Y₂Co₂In (Immm) by r2SCAN → Co–Co nearest-neighbor distance 2.20 Å, first-neighbor distance r(Co–In) 2.77 Å, first-neighbor distance r(Y–Co) 2.96 Å
CaY₃Zn₄ (P4/mmm) by r2SCAN → cell volume per atom 22.9 Å^3/atom